Computed values

r2SCAN+SOC predicts that BaY4In5 (110) (P4/mmm) (d_slab = 10.7 Å) has a mean density of states in a window of roughly ±0.2 eV centred on E_F of 0.662 states/eV per atom.
SCAN gives a sheet of Ca2MnBr6 (C2/m) (2 ML) a highest spin moment of any atom of 4.529 μ_B.
DFT-LDA gives a bismuth dopant on a tin site (Bi_Sn) in hexagonal PtSn (substituted fraction x = 1/16) a mean density of states in a window of roughly ±0.4 eV centred on E_F of 0.403 states/eV per atom.
r²SCAN gives S substituting for Se (site 2 of 3) in a sheet of Mo2Se3Te (1 in 18) a cell length a of 3.372 Å, a lattice parameter b of 5.828 Å, a separation of the outermost nuclei along the surface normal of 3.588 Å, a mean dopant–neighbour distance over the 3 closest atoms of 2.403 Å and a ΔA_atom/A_atom of -0.404 %.
GGA-PBEsol predicts that Y3Zn2Ag (P-3m1) has a mean density of states in a window of roughly ±0.4 eV centred on E_F of 0.929 states/eV per atom and a mixing enthalpy with respect to Pm-3m YAg and Pm-3m YZn of 6.488 meV per atom.
r²SCAN gives a neutral vacancy on the zinc sublattice (V_Zn) in Sr3Rh2Zn (R-3c) (24-atom cell, chemical potentials of the pure elements) an E_f of 1.5 eV.
optB86b-vdW predicts that a germanium dopant on an arsenic site (Ge_As) in Ti4AuAsN2 (P-6m2) (substituted fraction x = 1/4) has a mean density of states in a window of roughly ±0.4 eV centred on E_F of 0.584 states/eV per atom.
r2SCAN+rVV10+SOC predicts that a phosphorus dopant on a sulfur site (P_S) (next to 4 Sc) in Sc5AgS8 (I-4m2) (substituted fraction x = 1/16) has a substitution energy E_sub of 3.4 eV.
HSE predicts that MgZn2P2 (11-20) (P-3m1) (d_slab = 3.9 Å) has a mean distance to the closest neighbouring atom of 2.401 Å, a slab thickness between the outermost nuclei of 2.236 Å and a shortest interatomic distance of 2.364 Å.
optPBE-vdW gives a neutral vacancy on the strontium sublattice (V_Sr) in Sr2AuCu3Sn4 (P-4m2) (30-atom cell, chemical potentials of the pure elements) (remark: doubtful: it includes the strain energy of another functional's geometry) an E_f of 3.1 eV.
HSE predicts that AuCu2 (I4_1/amd) (remark: doubtful: it includes the strain energy of another functional's geometry) has an E_f of -0.1 eV/atom.
HSE predicts that ordered RbI0.25Cl1.75 (Amm2) has a cell volume per atom of 40 Å³/atom.